Calculated properties

Calculations on VRhCoIr in Pmmm (under biaxial strain of -0.8% in the (001) plane) with GGA-PBEsol yield a N(E) within ~0.2 eV of EF of 0.614 states/eV per atom, an avg. Fermi velocity vF of 4.151 10⁵ m/s, a strain-induced change in total energy of 2.769 meV/atom and a half-trace of the in-plane stress tensor (compression negative) of -4.439 GPa. With r²SCAN, we obtain for YNi2Ge2 in P4/nmm (on the lattice of YPt2Ge2) a N(E) within ~0.2 eV of EF of 0.624 states/eV per atom. Calculations on CuAl2-type Ta2Ni with rVV10 yield a N(E) within ~0.2 eV of EF of 1.016 states/eV per atom. With BEEF-vdW, we obtain for V3GaN in Cmcm a N(E) within ~0.2 eV of EF of 0.818 states/eV per atom. With HISS, we obtain for Hf3InP in Cmcm (+0.8% uniaxial strain along [010]) a N(E) within ~0.2 eV of EF of 0.497 states/eV per atom. With r2SCAN+rVV10, we obtain for NbNi4 in R-3m a N(E) within ~0.2 eV of EF of 1.147 states/eV per atom, a spin polarisation of the electronic states near the Fermi level of -58.60 % and a maximum site-projected spin moment of 0.826 μB. Calculations on FeCl2F6 in R-3 (pressure: 1.5 GPa) with r2SCAN+D3(BJ) yield a N(E) within ~0.2 eV of EF of 0.584 states/eV per atom, a spin polarisation of the electronic states near the Fermi level of 99.99 % and a maximum site-projected spin moment of 2.476 μB. Calculations on Rh3Zn2Sb in P-3m1 with HSE yield a N(E) within ~0.2 eV of EF of 0.290 states/eV per atom. Calculations on LiLaPd in P-62m with optPBE-vdW yield a N(E) within ~0.2 eV of EF of 0.603 states/eV per atom. Calculations on LaMnTiGe2 in I-4m2 with r²SCAN (remark: doubtful) yield a N(E) within ~0.2 eV of EF of 0.700 states/eV per atom, a spin polarisation of the electronic states near the Fermi level of -33.31 %, a Hill shear modulus of 50.72 GPa, a modulus of elasticity (Hill average) of 127.0 GPa, a c11 of 142.9 GPa and a c12 of 56.44 GPa. Calculations on Li2MoF6 in P312 ((0001) biaxial strain, ε∥ = -1.5%, ε⊥ = 0) with OFR2 (remark: doubtful: the cell isn't fully relaxed) yield a N(E) within ~0.2 eV of EF of 0.835 states/eV per atom, a spin polarisation of the electronic states near the Fermi level of 100 %, a maximum site-projected spin moment of 1.695 μB, a strain-induced change in total energy of 2.800 meV/atom and a half-trace of the in-plane stress tensor (compression negative) of -2.155 GPa. With r²SCAN, we obtain for ScCo2Ga in Cmcm a N(E) within ~0.2 eV of EF of 0.441 states/eV per atom, a spin polarisation of the electronic states near the Fermi level of -0.88 % and a maximum site-projected spin moment of 1.250 μB. With GGA-PBEsol, we obtain for LaIrSbO6 in P312 (on the lattice of LaTaSbO6) a N(E) within ~0.2 eV of EF of 0.534 states/eV per atom, a spin polarisation of the electronic states near the Fermi level of -73.50 % and a maximum site-projected spin moment of 0.618 μB. With LDA+SOC, we obtain for V2PtNi3 in P4/mmm a N(E) within ~0.2 eV of EF of 1.222 states/eV per atom. Calculations on PdSe in Fm-3m with HSE yield a N(E) within ~0.2 eV of EF of 0.467 states/eV per atom and an avg. Fermi velocity vF of 11.08 10⁵ m/s. Calculations on IrCo2PtAl4 in R-3m with MS-B86bl yield a N(E) within ~0.2 eV of EF of 0.269 states/eV per atom, a spin polarisation of the electronic states near the Fermi level of 39.12 % and a maximum site-projected spin moment of 1.056 μB.